DFT results

When the reaction Ru(PhEt)(Et-chd) → RuC8H12* + C8H10* (Ru(PhEt)(Et-chd) = (1-ethyl-1,4-cyclohexadiene)(ethylbenzene)ruthenium) on OH-terminated amorphous Ta2O5 (4.7 OH nm⁻²) (lateral cell area: 1.27 nm²) is calculated with r2SCAN+rVV10 (remark: crowded by its periodic images; one patch of a glass that a learned potential made; the saddle may be that of another motion; the slab has a lower form), the Ru-C distance at the transition state (a bond that the reaction breaks) is 3.17 Å and the lower bound on the transition state's imaginary frequency is 53 cm-1.